Calculated properties

compound	space group	case	method	remark	result
monoclinic InAl<sub>4</sub>Sb<sub>5</sub>	Cm, No. 8	point defect V<sub>Al</sub><sup>×</sup> (site 1 of 4), 30-atom host supercell	DFT-HSE06	doubtful	theoretical largest spacing between adjacent energy levels near the Fermi level 0.789 eV; total spin moment m<sub>s</sub> of the cell 0.005 Bohr magnetons; largest local magnetic moment (spin contribution) 0.004 Bohr magnetons
In4Ga3AlN8	P-4	neutral N vacancy (next to 1 Ga and 3 In), 32-atom cell	DFT-PBE	-	theoretical largest spacing between adjacent energy levels near the Fermi level 1.113 eV; theoretical gap between the highest occupied and lowest unoccupied levels 0.000 eV